Calculated properties

* amorphous InGaZnO4 cooled from the melt at 3 K/ps, O atom (bonded to 2 Ga and 1 Zn; 2.86 Å from the defect) at an O vacancy (charge 0; the missing O was bonded to 1 In, 1 Ga and 2 Zn; nearest metals Ga at 1.6 Å, Zn at 1.9 Å, Zn at 2.5 Å, In at 2.5 Å and Ga at 3.5 Å): LAK on r2SCAN geometries (remark: such values missed their lab check; a learned potential made the glass) ¹⁷O NMR quadrupolar coupling parameter C_Q 3.76 MHz